First-principles data

Compound; Symmetry; System; Functional; Net moment [μB per atom]; expt.
SnCoAuF7; Cmcm, no. 63; -; DFT (r2SCAN); 0.00; -
Eu3Pd13B2; P6/mmm; -; PBE+U; 1.15; -
B20 MnSi; P2_13, no. 198; -0.8% uniaxial deformation along [111]; DFT (LDA); 0.47; unstrained MnSi (P213): saturation moment per atom = 0.2 μB (below Curie temperature)
VMnSi2; P2_1, no. 4; -; DFT (r2SCAN); 0.49; -
Cr4GeS8; F-43m, no. 216; constrained to the V4GeS8 lattice; RPBE; 0.85; -
Ni6PtMn; P4/mmm, no. 123; -; rSCAN; 1.07; -
VCsS2O6; Cc, no. 9; -; DFT (r2SCAN); 0.20; -
CuV2N2O10; P21/c; -; PBE+U; 0.00; -